Calculated properties

crystal	symmetry	case	functional	result	experimental value
HgB<sub>2</sub>C<sub>8</sub>N<sub>8</sub>	P-3m1, trigonal	-1.5% (0001) biaxial strain	rVV10	lowest optical phonon at the zone centre (negative if imaginary) -34.99 cm⁻¹	-
Ti2PdN	P63/mmc	-	DFT-PBEsol	lowest optical phonon at the zone centre (negative if imaginary) 60.15 cm⁻¹; resistivity from phonons at 300 K (in the basal plane) 27.46 μΩ cm; resistivity from phonons at 300 K (along c) 40.78 μΩ cm; electron-phonon coupling constant λ 0.448; electrons' mean free path at 300 K 4.039 nm	-
Al<sub>3</sub>PAs<sub>2</sub>	I-4m2, tetragonal	-	DFT-r2SCAN	lowest optical phonon at the zone centre (negative if imaginary) 100.3 cm⁻¹; mean lattice thermal conductivity at 300 K 58.49 W/(m K); lattice thermal conductivity across the c axis at 300 K 64.61 W/(m K); mean lattice thermal conductivity at 300 K with a single isotope of each element 58.49 W/(m K)	-
Ba2SH2	P-3m1	at 6 GPa	r2SCAN+D3(BJ)	lowest optical phonon at the zone centre (negative if imaginary) 82.71 cm⁻¹; mean electronic relative permittivity 4.217; long-wavelength refractive index (mean over directions) 2.054; birefringence (extraordinary less ordinary index) 0.009	-
Hf<sub>2</sub>W<sub>3</sub>Pt	R-3m, rhombohedral	-	DFT-PBEsol	lowest optical phonon at the zone centre (negative if imaginary) 81.93 cm⁻¹	-
CdAs2	I4122	-0.75% uniaxial strain along [110]	DFT (LDA)	lowest optical phonon at the zone centre (negative if imaginary) 48.77 cm⁻¹	-
rhombohedral perovskite KNbO<sub>3</sub>	-	[11-20]–[1-100] shear strain: +1.5%	DFT-PBEsol	lowest optical phonon at the zone centre (negative if imaginary) 171.2 cm⁻¹; mean electronic relative permittivity 5.523; long-wavelength refractive index (mean over directions) 2.350	unstrained KNbO3 (Amm2): electronic permittivity = 4.5 (single crystal, at 1060 nm, square of refractive index at 1.06 um), refractive index = 2.33 (at 633 nm)
MgHgS<sub>2</sub>	P3m1, trigonal	uniaxial [1-100] strain of +0.75%	DFT-HSE06	lowest optical phonon at the zone centre (negative if imaginary) 25.78 cm⁻¹	-